Within PBEsol (partly with r²SCAN force constants) + T-matrix and Boltzmann transport, P on Hf's site in monoclinic HfO2 (P21/c) (charge -1, P relaxed off the site, no free-carrier scattering, 1e20 defects/cm³, 300 K, relaxation-time approximation) (remark: the same calculation in r2SCAN missed its lab check on dopants that give free carriers; the defect's scattering is probably a little low; the host's anharmonic force constants fit less well than usual) is found to have a frequency below which phonons carry 50% of the heat of 2.1 THz and a cutoff phonon mean free path for 50% accumulation of κ_lat of 41 nm.
B on Si's site in β-Si3N4 (P63/m) (charge -1, no free-carrier scattering, 1e20 defects/cm³, 300 K, relaxation-time approximation) was studied in PBEsol (partly with r²SCAN force constants) + T-matrix and Boltzmann transport (remark: the same calculation in r2SCAN missed its lab check on dopants that give free carriers; the defect's scattering is probably a little low; this method makes the pure crystal's conductivity far too high), where its frequency below which phonons carry 50% of the heat equals 4.3 THz and its cutoff phonon mean free path for 50% accumulation of κ_lat equals 240 nm.
Within PBEsol (partly with r²SCAN force constants) + T-matrix and Boltzmann transport, indium-site titanium in indium monoarsenide (InAs) (defects of charge +1 at 1×10²⁰ cm⁻³, 300 K, single-mode relaxation time approximation, no scattering by free electrons or holes) (remark: the same calculation in r2SCAN missed its lab check on dopants that give free carriers; the defect's scattering is probably a little low; the host's gap nearly or wholly closes in this functional) is found to have a frequency below which phonons carry 50% of the heat of 0.87 THz and a cutoff phonon mean free path for 50% accumulation of κ_lat of 310 nm.
Within r²SCAN + T-matrix and Boltzmann transport, Ca on Ge's site in diamond-cubic Ge (Fd-3m) (charge -2, Ca relaxed off the site, like an interstitial beside a vacancy, no free-carrier scattering, 1e20 defects/cm³, 300 K, relaxation-time approximation) (remark: this method missed its lab check on dopants that give free carriers) is found to have a frequency below which phonons carry 50% of the heat of 0.85 THz and a cutoff phonon mean free path for 50% accumulation of κ_lat of 870 nm.
P on Ge's site in zinc-blende GeSi (F-43m) (ordered model, charge +1, no free-carrier scattering, 1e20 defects/cm³, 300 K, relaxation-time approximation) was studied in PBEsol (partly with r²SCAN force constants) + T-matrix and Boltzmann transport (remark: the same calculation in r2SCAN missed its lab check on dopants that give free carriers; the real, disordered material conducts heat much less well), where its frequency below which phonons carry 50% of the heat equals 1.7 THz and its cutoff phonon mean free path for 50% accumulation of κ_lat equals 990 nm.
Within PBEsol (partly with r²SCAN force constants) + T-matrix and Boltzmann transport, carbon-site erbium in 4H-carborundum (P63mc, #186) (4H polytype, Er displaced from the quasi-cubic C site into a vacancy-interstitial-like configuration, q = +3, defect density 1e20 cm^-3, without phonon-carrier scattering, within the RTA at 300 K) (remark: the same calculation in r2SCAN missed its lab check on dopants that give free carriers; the defect's scattering is probably a little low; from a small supercell, whose images affect the defect strongly; sensitive to a small gap between the defect's levels) is found to have a frequency below which phonons carry 50% of the heat of 2.3 THz and a cutoff phonon mean free path for 50% accumulation of κ_lat of 190 nm.
Substitutional niobium in elemental silicon (Si) (defect density 1e20 cm-3, -1 charge state, 2 unpaired spins, 300 K, BTE-RTA, electron-phonon scattering not included) was studied in HSE06 (partly with r²SCAN force constants) + T-matrix and Boltzmann transport (remark: the same calculation in r2SCAN missed its lab check on dopants that give free carriers; leaves out scattering by the defect's spin or reorientation; from a small supercell, whose images affect the defect strongly), where its frequency below which phonons carry 50% of the heat equals 1.4 THz and its cutoff phonon mean free path for 50% accumulation of κ_lat equals 1200 nm.
Interstitial nitrogen in cubic diamond (carbon) (defects of charge -1 at 1×10²⁰ cm⁻³, 300 K, single-mode relaxation time approximation, no scattering by free electrons or holes) was studied in PBEsol (partly with r²SCAN force constants) + T-matrix and Boltzmann transport (remark: the same calculation in r2SCAN missed its lab check on dopants that give free carriers; from a small supercell, whose images affect the defect strongly), where its frequency below which phonons carry 50% of the heat equals 6.1 THz and its cutoff phonon mean free path for 50% accumulation of κ_lat equals 1400 nm.
The O vacancy in wurtzite beryllium monoxide (P63mc, #186) (defects of charge +2 at 1×10²⁰ cm⁻³, 300 K, single-mode relaxation time approximation, no scattering by free electrons or holes) was studied in r²SCAN + T-matrix and Boltzmann transport (remark: this method missed its lab check on dopants that give free carriers; the defect's scattering is probably a little low; a lower structure may have been missed; this charge state may not be the stable one), where its frequency below which phonons carry 50% of the heat equals 6.7 THz and its cutoff phonon mean free path for 50% accumulation of κ_lat equals 64 nm.
Within PBEsol (partly with r²SCAN force constants) + T-matrix and Boltzmann transport, aluminum-site barium in aluminium nitride (AlN) (defects of charge -1 at 1×10²⁰ cm⁻³, 300 K, single-mode relaxation time approximation, no scattering by free electrons or holes) (remark: the same calculation in r2SCAN missed its lab check on dopants that give free carriers; the defect's scattering is probably a little low; from a small supercell, whose images affect the defect strongly) is found to have a frequency below which phonons carry 50% of the heat of 6.5 THz and a cutoff phonon mean free path for 50% accumulation of κ_lat of 45 nm.
Within HSE06 (partly with r²SCAN force constants) + T-matrix and Boltzmann transport, aluminum-site ruthenium in corundum (aluminum(III) oxide) (defects of charge -1 at 1×10²⁰ cm⁻³, 300 K, single-mode relaxation time approximation, no scattering by free electrons or holes) (remark: the same calculation in r2SCAN missed its lab check on dopants that give free carriers; the defect's scattering is probably a little low) is found to have a frequency below which phonons carry 50% of the heat of 4.0 THz and a cutoff phonon mean free path for 50% accumulation of κ_lat of 47 nm.
The P vacancy in cubic aluminum monophosphide (defects of charge +1 at 1×10²⁰ cm⁻³, 300 K, single-mode relaxation time approximation, no scattering by free electrons or holes) was studied in HSE06 (partly with r²SCAN force constants) + T-matrix and Boltzmann transport (remark: the same calculation in r2SCAN missed its lab check on dopants that give free carriers; the defect's scattering is probably a little low; a lower structure may have been missed; this charge state may not be the stable one; rough, as an atom is too loosely held to be harmonic), where its frequency below which phonons carry 50% of the heat equals 3.3 THz and its cutoff phonon mean free path for 50% accumulation of κ_lat equals 39 nm.